According to r²SCAN, Ni2AgS4 in P2/m has an avg. 1NN shell distance (Ni site) of 2.259 Å.
According to OFR2, Hf2MnCo3 in R-3m (-1.5% isotropic strain within the (0001) plane) has a density of states N(E) averaged over approximately EF ± 0.2 eV of 1.167 states/eV per atom, a degree of spin polarisation around EF of -4.96 % and a largest on-site spin moment of 2.195 μ_B.
According to WC, Cd6ZnTe7 in R3m has a calculated band-gap energy of 0.63 eV.
According to HSE, KHgTlCl6 in P312 has a compression modulus of 15 GPa.
According to GGA-PBEsol, Sr3V2O8 (strontium orthovanadate) in R-3m (uniaxial strain ∥ [1-100]: -0.75%) (remark: doubtful) has a hole conductivity effective mass (directional harmonic mean) of 2.018 m₀.
According to GGA-PBEsol, CdPdPtGe2 in I-4m2 has a lowest zone-center optical phonon frequency (negative if imaginary) of -33.39 cm-1.
At the SCAN+rVV10 level, PbCaSn2O6 in P4/mmm shows a me* of 0.27 m₀.
At the HSE level, GaB5N4P2 in P-6m2 shows a calculated band-gap energy of 1.42 eV.